Simulation summary

formula; symmetry; system; measured; method; remark; heat of formation [eV/atom]
2H-silicon carbide; #186; from an initial WZ structure; SiC (cubic, beta, F-43m): formation enthalpy = -65.3 kJ/mol (298.15 K); PBE+D3; -; -0.3
Ta3SbSe10; #25; -; -; DFT (PBEsol); -; -0.2
Ti2MnIr; #123; -; -; SevenNet-l3i5 (machine-learned potential); -; -0.7
BaCrSi2O7; #63; -; -; PBE+U; -; -2.9
HfZr3N4; #221; -; -; MACE-MPA-0 (machine-learned potential); -; -1.8
bismuth phosphide; #187; -; -; MACE-MPA-0 (machine-learned potential); -; 0.2
Zr2HfO6; P-3m1; -; -; SevenNet-0 (machine-learned potential); -; -3.4
Zr9Re4Ni; #194; -; -; DFT (PBE); -; -0.3
TiNb4VN6; #156; -; -; DFT (PBE); doubtful: it includes the strain energy of another functional's geometry; -1.1
Sc2BN3; #164; -; -; PET-OMat-S (machine-learned potential); -; -0.8
jadeite (NaAlSi2O6); #15; -; formation enthalpy = -3032.8 kJ/mol, or -3.1433 eV/atom (jadeite, 298 K); DFT (PBE); -; -2.7
Ca2MgF6; #164; -; -; PET-MAD-S 1.6 (machine-learned potential); -; -4.1